DFT results

Q: What does HSE06@PBE give for a sheet of Bi2Te3?
A: The ionization energy is 5.6 eV.

Task: estimate the DFT (LDA) result for a 2D sheet of WMoSeTe₃ (remark: doubtful).
Answer: ionization energy 5.3 eV

Q: What does HSEsol give for a 2D sheet of InTe?
A: The ionization energy is 6.0 eV.

Task: estimate the DFT-r2SCAN result for a 2D sheet of WTe₂ (+0.8% uniaxial strain in its plane, at right angles to a shortest lattice vector).
Answer: ionization energy 4.8 eV

Task: estimate the DFT-r2SCAN result for a sheet of CdSn3O4 (on the lattice of PbSn3O4) (remark: doubtful).
Answer: ionization energy 4.6 eV

Task: estimate the DFT-PBEsol result for a 2D sheet of Sb₂Te₃ (-0.8% uniaxial strain along a shortest lattice vector).
Answer: ionization energy 4.9 eV

Task: estimate the DFT (LDA) result for a 2D sheet of Ge₄S₅Se₃ (on the lattice of Sn4S5Se3) (remark: doubtful).
Answer: ionization energy 6.5 eV

Task: estimate the HSE06@PBE result for a 2D sheet of La₂GeBr₂ (+2.4% biaxial strain in its plane).
Answer: ionization energy 4.8 eV

Q: What does DFT-PBEsol give for a 2D sheet of SnPtS₃Se (+1.5% uniaxial strain along a shortest lattice vector) (remark: doubtful)?
A: The ionization energy is 6.3 eV.

Q: What does DFT-PBEsol give for a sheet of GeS (+3% biaxial strain in its plane)?
A: The ionization energy is 5.2 eV.

Task: estimate the DFT-PBE result for a 2D sheet of MoSeS (remark: doubtful).
Answer: ionization energy 5.3 eV

Task: estimate the PBE+D3(BJ) result for a sheet of InSb3Se6 (remark: doubtful).
Answer: ionization energy 5.2 eV

Q: What does DFT-PBEsol give for a 2D sheet of SnPtS₂Se₂ (+0.5% uniaxial strain in its plane, at right angles to a shortest lattice vector) (remark: doubtful)?
A: The ionization energy is 5.4 eV.

Task: estimate the WC result for a 2D sheet of ZrS₂ (+1.5% uniaxial strain along a shortest lattice vector).
Answer: ionization energy 6.4 eV

Q: What does DFT-PBEsol give for a 2D sheet of BiScSTe₂ (+1% biaxial strain in its plane) (remark: doubtful)?
A: The ionization energy is 5.9 eV.

Q: What does DFT-PBE give for a 2D sheet of WMoSe₄ (+3.6% uniaxial strain in its plane, at right angles to a shortest lattice vector, other dimensions held)?
A: The ionization energy is 5.2 eV.

Task: estimate the DFT (LDA) result for a 2D sheet of GeBiSbTe₄ (+1.2% biaxial strain in its plane) (remark: doubtful).
Answer: ionization energy 5.5 eV

Task: estimate the DFT-PBE result for a 2D sheet of BiSb₃Se₂Te₄.
Answer: ionization energy 5.0 eV

Task: estimate the DFT (LDA) result for a 2D sheet of MoSTe (+1.5% biaxial strain in its plane) (remark: doubtful).
Answer: ionization energy 4.4 eV

Task: estimate the DFT-r2SCAN result for a 2D sheet of GeBi₂Se₂Te₂ (remark: doubtful).
Answer: ionization energy 4.8 eV

Task: estimate the DFT-r2SCAN result for a 2D sheet of PTeSbSe₂ (remark: doubtful).
Answer: ionization energy 4.9 eV

Task: estimate the DFT-HSE06 result for a sheet of GeSe (+1.5% uniaxial strain along a shortest lattice vector).
Answer: ionization energy 4.5 eV

Q: What does DFT-r2SCAN give for a sheet of SiP?
A: The ionization energy is 6.0 eV.

Task: estimate the revPBE result for a 2D sheet of GeAsSe.
Answer: ionization energy 5.6 eV